Simulation summary

Task: estimate the rev-vdW-DF2 result for the band of the antisymmetric C-H stretch of CH3 bonded to N (2 modes per cell) at the reacting site after the step O-HfCl3* + Me2NNH2 → O-HfCl2(NHNMe2)* + HCl (earlier: HfCl4 binds at O-H and loses Cl as HCl) on α-cristobalite SiO2(101) with 4.9 single silanols per nm² (1.6 nm² cell) (remark: such values missed their lab check in r2SCAN+rVV10; the product may have lower forms).
Answer: intensity-weighted average harmonic wavenumber 3066 cm^-1

Q: What does rev-vdW-DF2 give for the band of the scissor of BH2 bonded to two Ge (one mode per cell) at the reacting site after the step B2H6(g) → BH3* + BH3(g) (at two bonded surface atoms (bare Ge and bare Ge)) on Si(110) slab with H atoms on the remaining surface sites (computational cell 1.3 nm² in area) (remark: the product may have lower forms)?
A: The harmonic wavenumber is 1037 cm^-1.